r²SCAN with HSE06's shift predicts that amorphous GeO2-BaO (molar ratio 84:16) (remark: a learned potential made the glass) has a theoretical optical band gap (Tauc) of 4.56 eV and a refractive index at 633 nm of 1.733.
r²SCAN with HSE06's shift predicts that amorphous ZrO2-Ta2O5-Sc2O3 (molar ratio 74.2:19.5:6.3) (remark: a learned potential made the glass) has a theoretical optical band gap (Tauc) of 4.84 eV and a refractive index at 633 nm of 2.143.
r2SCAN gives amorphous Fe74P21Ga5 (remark: a learned potential made the glass) a density (d) of 7.124 g/cm^3, an average CN of 12.1, an average distance between bonded atoms of 2.571 Å and a formation energy per atom of -0.127 eV/atom.
r²SCAN with HSE06's shift predicts that amorphous Te40As26Ge20P14 (remark: a learned potential made the glass; this method failed a lab check: Tauc gap, between like materials) has a theoretical optical band gap (Tauc) of 0.513 eV.
r2SCAN gives amorphous La72Hf23Zr5 oxynitride with 23% N (remark: a learned potential made the glass) an ε_s of 24.9.
r2SCAN predicts that amorphous Ta67Nb17La16 oxide (remark: a learned potential made the glass) has an ε_s of 20.2.
r2SCAN predicts that amorphous Al50La26Si14Ta10 oxide (remark: a learned potential made the glass) has a theoretical band gap (tail states included) of 4.18 eV.
r²SCAN with HSE06's shift predicts that amorphous Hf0.78Y0.22O1.09N0.54 (remark: a learned potential made the glass) has a theoretical optical band gap (Tauc) of 3.57 eV and a refractive index at 633 nm of 2.314.
HSE06 gives amorphous As26Sb23Te21.3Se19.7Ge10 (remark: a learned potential made the glass) a theoretical band gap E_g excluding band-tail states of 1.49 eV.
r²SCAN with HSE06's shift gives amorphous Nb2O5-Ta2O5-SiO2 (molar ratio 50.9:30.9:18.2) (remark: a learned potential made the glass) a theoretical optical band gap (Tauc) of 4.27 eV and a refractive index at 633 nm of 2.075.
r²SCAN+rVV10 gives amorphous Al2O3-ZrO2-SiO2-HfO2 (molar ratio 37.9:33.1:22.1:6.9) (remark: a learned potential made the glass) a density (d) of 4.019 g/cm^3, an E of 127 GPa, an average cation coordination of 5.01, an average distance between bonded atoms of 1.900 Å and a formation energy per atom of -3.30 eV/atom.
r²SCAN+rVV10 predicts that amorphous Te74S20Sn6 (remark: a learned potential made the glass) has a density (d) of 5.310 g/cm^3, an E of 19.6 GPa, an average CN of 2.37, an average distance between bonded atoms of 2.722 Å and a formation energy per atom of 0.0629 eV/atom.
r²SCAN+rVV10 predicts that amorphous C19H46N19Si16 (ρ = 2.054 g/cm³) (remark: a learned potential made the glass) has an E of 108 GPa, an average CN of 3.59, an average distance between bonded atoms of 1.733 Å, a formation energy per atom of -0.406 eV/atom and a P of 1.7 GPa.
r²SCAN with HSE06's shift predicts that amorphous Ge8Te75S17 (remark: a learned potential made the glass) has a refractive index at 1550 nm of 4.255.
r²SCAN with HSE06's shift gives amorphous HfO2-SiO2-Ta2O5 (molar ratio 57:31.3:11.7) (remark: a learned potential made the glass) a theoretical optical band gap (Tauc) of 5.20 eV and a refractive index at 633 nm of 1.897.
r2SCAN predicts that amorphous Hf oxide (remark: a learned potential made the glass) has an ε_s of 20.1.
r²SCAN with HSE06's shift gives amorphous Ta69Zn31 oxide (remark: a learned potential made the glass) a theoretical optical band gap (Tauc) of 4.70 eV and a refractive index at 633 nm of 2.084.
r2SCAN gives amorphous ZrO2/GeO2-doped SnO2 (14 mol% ZrO2 and 6 mol% GeO2) (remark: a learned potential made the glass) an ε_s of 16.0.
r2SCAN predicts that amorphous Co90Zr10 (remark: a learned potential made the glass) has a density (d) of 8.598 g/cm^3, an average CN of 12.5, an average distance between bonded atoms of 2.578 Å and a formation energy per atom of 0.0192 eV/atom.
r²SCAN+rVV10 gives amorphous Al0.38Hf0.36La0.26O0.67N0.67 (remark: a learned potential made the glass) a density (d) of 6.650 g/cm^3, an E of 128 GPa, an average cation coordination of 5.19, an average distance between bonded atoms of 2.168 Å and a formation energy per atom of -2.51 eV/atom.
r2SCAN predicts that amorphous In2O3-GeO2-Ga2O3-SnO2 (molar ratio 29.3:35.7:13.6:21.4) (remark: a learned potential made the glass) has an ε_s of 12.3.
r2SCAN predicts that amorphous Ga2O3-MgO-Al2O3-ZnO (molar ratio 20:40:13.3:26.7) (remark: a learned potential made the glass) has an ε_s of 10.8.
a learned potential gives amorphous Te40Ge34As26 a mass per unit volume of 5.149 g/cm^3, an atomic number density of 32.57 atoms/nm³ and a mean coordination number (MCN) of 3.019.
r²SCAN with HSE06's shift predicts that amorphous Se56Ge26As18 (remark: a learned potential made the glass; this method failed a lab check: Tauc gap, between like materials) has a theoretical optical band gap (Tauc) of 1.53 eV.